Compound & Symmetry & System & Theory & Remark & Result \\
\hline
*BHF → *BH + *F over Ir(100) & - & - & harmonic transition-state theory on r²SCAN+rVV10//rev-vdW-DF2 & the same calculation in rev-vdW-DF2 missed its lab check on barriers & decadic logarithm of the forward rate coefficient in s⁻¹ at 200 °C 5.3; decadic logarithm of the forward rate coefficient in s⁻¹ at 300 °C 6.4; decadic logarithm of the forward rate coefficient in s⁻¹ at 400 °C 7.2; log₁₀(k_−1/s⁻¹), reverse step, per site with θ = 1 for each reacting adsorbate, T = 300 °C 5.1 \\
single W adatom on the Ta(110) surface whose outermost layer is one-quarter Pb & - & - & r²SCAN+rVV10 & not checked against measurements; a lower route may have been missed; the adatom is metastable, as it's lower once it enters or rearranges the surface; the added element's arrangement is assumed & lowest hopping diffusion barrier 1.536 eV \\
excess P atom in non-crystalline Ru$_{46}$W$_{28}$N$_{26}$ & - & starting positions at the largest voids, after relaxation, mean over sites & r²SCAN & a learned potential made the glass & P Bader charge at the local minimum 0.13 e; V$_B$(P), relaxed site 12.9 Å^3; magnetic moment of P at its equilibrium site 0 μB; nearest-neighbour distance from P at its equilibrium position 2.08 Å \\
Al adatom on single-layer 1T-SnS$_2$ & - & - & PBEsol & the same calculation in r2SCAN+rVV10 missed its lab check on barriers & lowest hopping diffusion barrier 1.245 eV \\
MoSi$_2$ (molybdenum disilicide) & #139 & cleavage through a sheet of Ge on Si sites in the (001) plane, C11b structure, 2.44 Ge per nm² or 1 per 4 primitive cells of the plane, neutral cell, cut between atomic planes 1.33 Å apart, with Si outermost on both sides, with Ge in the crystal before cleaving & r²SCAN & - & net Bader charge of germanium -0.17 e; d$_{min}$(Ge-Si) 2.613 Å; length increase ΔL perpendicular to the sheet 0.02 Å \\
β-Si$_3$N$_4$(0001) (NH$_2$: 6.0 nm⁻², NH: 6.0 nm⁻²) & - & band of the antisymmetric Si-N stretch of NH bonded to two Si (2 modes per cell) at the reacting site before the step N-H* + MoCl5 → N-MoCl4* + HCl, 1.5 nm² surface cell & r²SCAN+rVV10 & such values missed their lab check in r2SCAN+rVV10; less sure, as it couples to atoms that were held & intensity-weighted band centre (harmonic) 947 cm-1 \\
surface reaction H$_2$O$_2$(ads) → 2 OH(ads) on Rh(111) with CH$_2$CHCH$_2$ preadsorbed at a coverage of 3.0 nm⁻² & - & supercell area of 1.01 nm² & harmonic transition-state theory on rev-vdW-DF2 & this method missed its lab check on clean surfaces' barriers; any barrier to entering the layer is left out & log10 of the reactive sticking coefficient at 300 °C, neglecting site blocking by the layer 0.0 \\
bilayer of SnSSe (S-Sn-Se from the bottom) on GaSe with its upper layer shifted 1/6 of the cell's long diagonal from AbbA AbC stacking & - & letters read from the bottom, capitals for anions, all layers strained to one lattice, AbbA BcA stacking at 1/3 & r²SCAN+rVV10 & not checked against measurements & ΔE$_{stack}$ (reference: AbbA BcA) 49.03 meV per unit cell; vertical separation between the closest atomic planes of neighboring layers 3.560 Å; electrostatic potential jump from the vacuum below to the vacuum above 256.8 mV \\
PtF$_6$(ads) on Pt(111) & - & - & detailed balance with unit sticking on rev-vdW-DF2 & this method missed its lab check on binding energies & log10 of the rate constant for desorption in s⁻¹ at 200 °C -16.8; log10 of the rate constant for desorption in s⁻¹ at 300 °C -11.0; log10 of the rate constant for desorption in s⁻¹ at 400 °C -6.9 \\
amorphous indium gallium zinc oxide with an atomic ratio of In:Ga:Zn = 1:3:2 & - & O atom (bonded to 1 In, 2 Ga and 1 Zn; 3.31 Å from the defect) at an O vacancy with one H 3.9 Å away (charge -1; as H on metal; the missing O was bonded to 2 Ga and 1 Zn; the metals nearest to the vacant site are Zn at 1.2 Å, Ga at 1.8 Å, Ga at 2.2 Å, Zn at 3.1 Å and Zn at 3.6 Å) & HSE06 on r²SCAN geometries & such values missed their lab check; a learned potential made the glass; metals trap two of the electrons, and in HSE06 such forms are almost never as stable as charge +1; includes a lasting rearrangement of the glass & ¹⁷O quadrupole coupling constant (C_Q) 2.97 MHz \\
monoclinic zirconia & #14 & Cl-on-O substitution neighboring H at an interstitial site, charge +1, spin 1/2, on the O site with 3 Zr at a mean 2.09 Å, about C1 symmetry, nucleus: Zr with 7 O at 2.05 to 2.29 Å, 3.17 Å from the atom with the most spin & HSE06 & hardly checked against measurements for such a metal; this charge is never the stable one; much of the isotropic part may be the PAW potential's error; the isotropic part is numerically unsure by about 3 MHz; the orbital term is left out, and may be large; the isotropic part lacks core polarization & smallest-magnitude principal value of the ⁹¹Zr hyperfine tensor 13.2 MHz; zirconium-91 principal hyperfine coupling (intermediate in magnitude) 24.7 MHz; largest-magnitude principal value of the ⁹¹Zr hyperfine tensor 30.8 MHz \\
Si0.5Ge0.5(100)-(2×1), with one H on each dimer atom & - & etch step (*Ge)2(*SiH)Ge• + CF4(g) → (*Ge)2(*SiH)GeF + CF3(g) (the dangling bond taking F from CF4), 1.22 nm² cell & transition-state theory on RPBE//r²SCAN+rVV10 & r2SCAN+rVV10 missed its lab check on barriers; one random arrangement of the alloy; semilocal DFT tends to lower or remove radicals' barriers & log₁₀[r(1 Torr, 25 °C)/s⁻¹] for reaction from the gas phase (r per free site) -19.4; log₁₀[r(1 Torr, 250 °C)/s⁻¹] for reaction from the gas phase (r per free site) -9.5; log₁₀[r(1 Torr, 600 °C)/s⁻¹] for reaction from the gas phase (r per free site) -4.0 \\